Simulation summary

Task: estimate the r2SCAN result for Ta4V13Cr3B16 [I4/m] (substrate: TiN(001)).
Answer: ε_misfit on TiN(001) (best simple lattice match) 22.9 % and minimum matching area on TiN(001) within 2% lattice mismatch 116 Å²